DFT results

TlCuSe in P4/nmm, neutral Cu monovacancy (V_Cu), 24-atom cell, from the pure elements by rev-vdW-DF2 => defect formation energy 0.01 eV
Zn2SnSe4 in P-42m, neutral Zn monovacancy (V_Zn), 28-atom cell, from the pure elements by LAK (remark: doubtful: it includes the strain energy of another functional's geometry) => defect formation energy 3.22 eV